Simulation summary

## non-crystalline InGaZnO₄ formed by cooling at 270 kelvin per picosecond, O atom (bonded to 1 In, 2 Ga and 1 Zn at 1.91 to 2.23 Å), defect-free, quenched sample 7
r2SCAN meta-GGA results
remark: such values missed their lab check; a learned potential made the glass
electric quadrupole coupling constant C_Q of the O-17 nucleus: -2.03 MHz
electric-field-gradient (EFG) asymmetry η: 0.80

## amorphous mixed oxide of indium, gallium and zinc in the atomic proportions 1:3:2, O atom (bonded to 1 In and 2 Ga at 1.82 to 2.15 Å), defect-free, quenched sample 5
r²SCAN with semicore states results
remark: such values missed their lab check; a learned potential made the glass
electric quadrupole coupling constant C_Q of the O-17 nucleus: 5.55 MHz

## amorphous In-Ga mixed oxide with a molar In-to-Ga ratio of 2:1, O atom (bonded to 2 In and 1 Ga at 1.80 to 2.08 Å), defect-free, quenched sample 1
r2SCAN meta-GGA results
remark: such values missed their lab check; a learned potential made the glass
electric quadrupole coupling constant C_Q of the O-17 nucleus: 4.56 MHz
electric-field-gradient (EFG) asymmetry η: 0.30

## amorphous-phase Ga₂O₃, O atom (bonded to 3 Ga at 1.86 to 1.94 Å) (the 3rd highest in coupling of 3 such), defect-free, quenched sample 2
r2SCAN meta-GGA results
remark: such values missed their lab check; a learned potential made the glass
electric quadrupole coupling constant C_Q of the O-17 nucleus: 5.70 MHz
electric-field-gradient (EFG) asymmetry η: 0.34

## amorphous In-Ga-Zn oxide (In:Ga:Zn = 4:2:3), O atom (bonded to 3 In; 3.91 Å from the defect) at an O vacancy holding two H (charge +2; as one H on metal and a hydroxyl; the missing O was bonded to 3 In; nearest metals In at 2.0 Å, In at 2.2 Å, In at 2.2 Å, Ga at 3.0 Å and Zn at 3.1 Å)
HSE06 on r²SCAN geometries results
remark: such values missed their lab check; a learned potential made the glass
electric quadrupole coupling constant C_Q of the O-17 nucleus: 6.54 MHz

## amorphous mixed oxide of indium, gallium and zinc in the atomic proportions 2:2:1, O atom (bonded to 3 In and 1 Zn at 2.13 to 2.25 Å), defect-free, quenched sample 5
LAK on r²SCAN geometries results
remark: such values missed their lab check; a learned potential made the glass
electric quadrupole coupling constant C_Q of the O-17 nucleus: 2.64 MHz

## amorphous In-Zn mixed oxide with a molar In-to-Zn ratio of 1:5, O atom (bonded to 4 Zn at 1.92 to 2.06 Å) (the lower in coupling of 2 such), defect-free, quenched sample 1
r2SCAN meta-GGA results
remark: such values missed their lab check; a learned potential made the glass
electric quadrupole coupling constant C_Q of the O-17 nucleus: -1.99 MHz
electric-field-gradient (EFG) asymmetry η: 0.78

## amorphous mixed oxide of indium, gallium and zinc in the atomic proportions 2:1:2, O atom (bonded to 3 In and 1 Zn; 3.01 Å from the defect) at interstitial H (charge +1; as a hydroxyl; nearest metals In at 2.6 Å, Zn at 2.7 Å, In at 2.7 Å, In at 2.7 Å and In at 2.8 Å)
r2SCAN meta-GGA results
remark: such values missed their lab check; a learned potential made the glass
electric quadrupole coupling constant C_Q of the O-17 nucleus: -2.30 MHz
electric-field-gradient (EFG) asymmetry η: 0.86

## amorphous In-Ga mixed oxide with a molar In-to-Ga ratio of 3:1, O atom (bonded to 3 In; 3.78 Å from the defect) at interstitial H (charge +1; as a hydroxyl; nearest metals In at 2.6 Å, In at 2.6 Å, Ga at 2.8 Å, In at 2.8 Å and In at 3.2 Å)
r2SCAN meta-GGA results
remark: such values missed their lab check; a learned potential made the glass; includes a lasting rearrangement of the glass
electric quadrupole coupling constant C_Q of the O-17 nucleus: -3.64 MHz
electric-field-gradient (EFG) asymmetry η: 0.83

## amorphous mixed oxide of indium, gallium and zinc in the atomic proportions 5:1:3, O atom (bonded to 4 In; 3.53 Å from the defect) at an O vacancy (charge 0; the missing O was bonded to 2 In and 2 Zn; nearest metals Zn at 1.7 Å, Zn at 1.8 Å, In at 2.4 Å, In at 2.7 Å and Zn at 2.7 Å)
HSE06 on r²SCAN geometries results
remark: such values missed their lab check; a learned potential made the glass
electric quadrupole coupling constant C_Q of the O-17 nucleus: -1.30 MHz

## amorphous mixed oxide of indium, gallium and zinc in the atomic proportions 3:1:1, O atom (bonded to 2 In and 1 Ga; 3.03 Å from the defect) at interstitial H (charge -1; as a hydroxyl; nearest metals In at 2.6 Å, In at 2.6 Å, In at 3.2 Å, Ga at 3.3 Å and Zn at 3.7 Å)
r2SCAN meta-GGA results
remark: such values missed their lab check; a learned potential made the glass; metals trap two of the electrons, and in HSE06 such forms are almost never as stable as charge +1
electric quadrupole coupling constant C_Q of the O-17 nucleus: 5.39 MHz
electric-field-gradient (EFG) asymmetry η: 0.10

## amorphous In-Zn mixed oxide with a molar In-to-Zn ratio of 1:1, O atom (bonded to 1 In and 3 Zn; 2.93 Å from the defect) at an O vacancy holding one H (charge -1; as H on metal; the missing O was bonded to 1 In and 3 Zn; nearest metals Zn at 1.8 Å, Zn at 2.1 Å, In at 2.2 Å, Zn at 2.4 Å and Zn at 3.3 Å)
HSE06 on r²SCAN geometries results
remark: such values missed their lab check; a learned potential made the glass; it may ionize in a larger cell; metals trap two of the electrons, and in HSE06 such forms are almost never as stable as charge +1
electric quadrupole coupling constant C_Q of the O-17 nucleus: 1.35 MHz